Computed values

| compound | symmetry | method | result |
|---|---|---|---|
| ScGaGe2 | I4/mmm | r2SCAN | interband contribution to ε_2 at 3 eV 19; interband contribution to ε_2 at 5 eV 7.4 |
| Ca2AcNbN4 | Pmn21 | r2SCAN with spin–orbit coupling | valence-band spin splitting 57 meV; linear-in-k valence-band spin-splitting parameter 0.52 eV Å; conduction band spin-splitting energy 1 meV; conduction-band spin-splitting coefficient α 0.09 eV Å |